Crystal & Space group & System & Method & Remark & Result \\
\hline
tungsten at the coincidence-lattice interface of iridium (111) with the aluminum-terminated (0001) face of α-phase Al$_2$O$_3$ & - & Γ = 1/0.77 atoms/nm², 3:1 interface supercell, twisted by 30°, Al$_2$O$_3$ lattice strained -1.1% and -1.1% & DFT-PBEsol & not checked against measurements; an idealized interface, with no sites tried inside the Al2O3; the cell's two interfaces act on each other across the thin layer & E$_{seg}$ at the most favorable segregation site, relative to a substitutional site in bulk Ir (negative if bound) -0.38 eV \\
clean GaN(10-10) & - & surface Ga atom (bonded to 3 N, and to F of the adsorbate; 0.1 Å below the adsorbate-free surface's top heavy atom) beside intact adsorbed BF3, adsorbate coverage of 1.01 per nm² & HSE06 ΔSCF on r2SCAN+rVV10 geometries & its lab check passed, but had no case like this; partly dissociated, with a bond stretched by over 18%; its calibration, in a metal, may not carry over & Ga 2p3/2 binding energy (referenced to the vacuum level of the adsorbate-free surface, calibrated to one measured line) 1122.04 eV \\
hydroxyl-covered wurtzite-type ZnO(0001) bearing 5.6 bridge-bonded OH groups per square nanometer & - & surface O atom (bonded to H and Zn, and to Zn of the adsorbate; 0.7 Å above the adsorbate-free surface's top heavy atom) beside the adsorbed product of the step O-ZnEt* + OH → O-Zn(OH)* + Et (earlier: ZnEt2 binds at O-H and loses Et as C2H6), adsorbate coverage of 0.92 per nm² & r2SCAN+rVV10 & the slab has an unscreened polarization field; the product may have lower forms & internuclear distance of the oxygen-hydrogen bond 0.96 Å; internuclear distance of the oxygen-zinc bond 2.04 Å; O–Zn bond length to the adsorbate 1.92 Å \\
bare Ta(110) & - & ordered monolayer of the thiol C11H25NS (R-SH → RS* + ½ H2, R = 11-aminoundecyl), 3.72 molecules per nm², 2 per cell & rev-vdW-DF2 & - & total number of gauche linkages in the tails 0 per cell; number of adsorbate–surface bonds averaged over the molecules 4 per molecule; average S–Ta bond length (molecule–surface) 2.59 Å \\
beta-Ga2O3 & C2/m & Be on Ga's site next to S on O's site, charge +3, on the O site with 4 Ga at 1.87 to 2.07 Å and the Ga site with 6 O at 1.94 to 2.07 Å, atom: Be with 3 O at 1.58 to 1.65 Å and 1 S at 2.12 Å, part of the defect & r2SCAN ΔSCF & such values missed their lab check, which had only other elements & Be 1s core-level shift with respect to Be_Ga in the -1 charge state 1.69 eV \\
amorphous In-Zn oxide (In:Zn = 1:3) & - & Zn atom (neighbours O at 2.01, 2.04, 2.05 and 2.13 Å; H at 1.76 Å; nearest metal Zn at 2.78 Å; 1.76 Å from the defect) at an O vacancy holding one H (charge +1; as H on metal; the missing O was bonded to 1 In and 3 Zn; nearest metals Zn at 1.8 Å, Zn at 2.0 Å, In at 2.4 Å, Zn at 2.5 Å and Zn at 3.0 Å) & HSE06 on r2SCAN geometries & such values missed their lab check; a learned potential made the glass & zinc-67 quadrupolar coupling C_Q -18.2 MHz; asymmetry η$_Q$ of the quadrupole coupling tensor 0.12 \\
amorphous SiO$_2$ with a surface OH density of 4.1 nm⁻² & - & band of the Si-O stretch of OH bonded to Si (mixed with the bend of OH bonded to Si; motion of the slab's own bonds; the lower in wavenumber of 2 such; one mode per cell) at the reacting site before the step O-H* + (O)2MoCl3* → (O)3MoCl2* + HCl (earlier: MoCl5 binds at O-H and loses Cl as HCl, then the grafted group loses Cl as HCl to another O-H), 1.5 nm² surface cell & r2SCAN+rVV10 & not checked against measurements; one small patch, and a learned potential made the glass; noisy force constants & IR band intensity per simulation cell (electric field along the surface normal) 3.5 km/mol \\
Ge(110), with one H on each top Ge atom & - & etch step (*Ge)(*GeH)GeF2 + HF(g) → (*GeH)GeF3 + *GeH (HF breaking the Ge-Ge back bond; once the site has reacted with 1 HF), 1.36 nm² cell & transition-state theory on r2SCAN+rVV10 & this method missed its lab check on barriers; a higher saddle may lie on the way & log₁₀[r(1 Torr, 25 °C)/s⁻¹] for reaction from the gas phase (r per free site) -15.3; log₁₀[r(1 Torr, 250 °C)/s⁻¹] for reaction from the gas phase (r per free site) -7.5; log₁₀[r(1 Torr, 600 °C)/s⁻¹] for reaction from the gas phase (r per free site) -3.3; log10 of the forward rate constant (s⁻¹) at 25 °C, starting from the adsorbed reactant -12.1; log10 of the forward rate constant (s⁻¹) at 250 °C, starting from the adsorbed reactant -1.8; log10 of the forward rate constant (s⁻¹) at 600 °C, starting from the adsorbed reactant 3.7 \\